DFT results

β-MgMoO4 (C2/m), Ga substituting for Mg (site 2 of 2), 25% Ga by DFT-r2SCAN -> total spin magnetic moment of the cell 1 μB
FrMnCl3 (P63/mmc), Bi substituting for Mn, 1 in 6 by PBEsol+SOC (remark: doubtful: the moment doesn't fit the electron count, so bands are partly filled on this k-mesh) -> total spin magnetic moment of the cell 24.23 μB, largest on-site spin moment 4.415 μB, maximum on-site orbital magnetic moment (absolute value) 0.048 μB
double perovskite NbDyBa2O6, Cl atom occupying an O lattice site (ClO), 16.7% Cl by DFT-HSE06 -> total spin magnetic moment of the cell 4 μB, largest on-site spin moment 4.861 μB
B3P2As (P3m1), neutral P vacancy (site 1 of 2), 24-atom cell by LAK (remark: doubtful: the cell, or its vacuum, may be too small for this result) -> total spin magnetic moment of the cell 1 μB, largest on-site spin moment 0.362 μB
AlAu2Mn (P6_3/mmc), neutral antisite Au on the Al sublattice (AuAl), 32-atom cell by DFT-HSE06 (remark: doubtful) -> total spin magnetic moment of the cell 35.95 μB
AgCs2F5 (P4/mmm), neutral F-site vacancy (VF) (5-fold site), 32-atom cell by DFT-PBEsol -> total spin magnetic moment of the cell 3 μB, largest on-site spin moment 0.600 μB
Pt2Sn2TiSe10 (P3m1), Nb atom occupying a Pt lattice site (NbPt) (site 1 of 2), 1 in 6 by rVV10 (remark: doubtful) -> total spin magnetic moment of the cell 0.943 μB
SnBr2 (Pnma), neutral Br vacancy (2-fold site), 24-atom cell by DFT (LDA) -> total spin magnetic moment of the cell 1 μB, largest on-site spin moment 0.118 μB
Ga12Mn (Im-3), Cu atom occupying a Mn lattice site (CuMn), 1 in 4 by r²SCAN+rVV10 (remark: doubtful) -> total spin magnetic moment of the cell 8.87 μB
L12 SnPd3, Mo atom occupying a Sn lattice site (MoSn), 1 in 8 by r²SCAN0 (remark: doubtful) -> total spin magnetic moment of the cell 2 μB
rhombohedral SnCdO3, Bi atom occupying a Sn lattice site (BiSn), 1 in 8 by DFT-r2SCAN -> total spin magnetic moment of the cell 0.926 μB, largest on-site spin moment 0.144 μB
Sc4C3 (I-43d), As atom occupying a C lattice site (AsC), 1 in 12 by DFT-r2SCAN (remark: doubtful) -> total spin magnetic moment of the cell 0.277 μB, largest on-site spin moment 0.025 μB